{"compound": "ordered GeS0.25Se0.5Te0.25", "space_group": "#6", "method": "LDA", "remark": "doubtful", "electron effective mass [mₑ]": 0.21}